Calculated properties

compound	case	method	remark	total energy minus that of the polar form [meV per 4-atom cell]
single layer of SnS-type SnTe	strain: +4% biaxial, structure: nonpolar, lattice: as in the polar phase	r²SCAN	not checked against measurements	148.63
single layer of SnS-type GeSe	at +4% strain along the zigzag axis with the other axis held, in a form with no polar shift, on the polar form's lattice	r²SCAN+rVV10	not checked against measurements	533.62